amorphous multicomponent oxide with In, Ga and Zn cations in a mole ratio of 4:2:3, O atom (bonded to 1 In and 2 Ga; 2.84 Å from the defect) at interstitial H (charge -1; as H on metal; nearest metals Zn at 1.7 Å, In at 2.0 Å, Ga at 2.5 Å, Zn at 3.0 Å and In at 3.1 Å) by HSE06 on r²SCAN geometries (remark: such values missed their lab check; a learned potential made the glass; usually not the lowest form at this charge; includes a lasting rearrangement of the glass) -> quadrupole coupling C_Q of ¹⁷O 5.24 MHz